crystal & case & method & remark & vertical level above valence band of amorphous InGaZn4O7 (charge +2 to +3) [eV] & relaxation energy after the vertical transition (charge +2 to +3) [eV] & mass-weighted displacement ΔQ between the charge states (+3/+2) [amu^½ Å] \\
\hline
interstitial In near the interface of amorphous Al2O3 on amorphous InGaZn4O7 & 0.7 Å into the amorphous InGaZn4O7 from interface 2, bonded to 5 O at charge +3, bonded to 5 O at charge +1 & DFT-HSE06 & one site in one model; one charge is only metastable; the glass itself may hold the carrier; includes a wider rearrangement of the stack; the defect moves or rebonds away from this site; not converged with the cell's size; this method missed its lab check; includes rebonding & 1.28 & 1.78 & 7.9 \\